Calculated properties

PBE0-D3(BJ)//ωB97X-D3(BJ) run on gaseous MnCp(CO)2(NH3)⁺, doublet, cation of: amminedicarbonyl(cyclopentadienyl)manganese finished: electronic energy of the sextet relative to the doublet = 0.61 eV